With r2SCAN+rVV10, we obtain for SrBeH4 (I41/amd) a net magnetic moment μ of 0.00 μ_B/atom.

With r2SCAN+rVV10, we obtain for AsF3 (P212121) a frequency ω of the phonon with the highest Raman intensity of 658 cm^-1, an absolute Raman efficiency of the dominant line at wavenumbers greater than 50 cm⁻¹ of 101.1 10⁻⁹ per cm and steradian, a combined scattering efficiency of all Raman peaks above 50 cm⁻¹ (longitudinal optical phonons omitted) of 314.3 10⁻⁹ per cm and steradian, an area fraction of the most intense Raman band among all bands above 50 cm⁻¹ (excluding longitudinal modes) of 32 % and a highest Γ-point phonon frequency without LO–TO splitting of 700 cm^-1.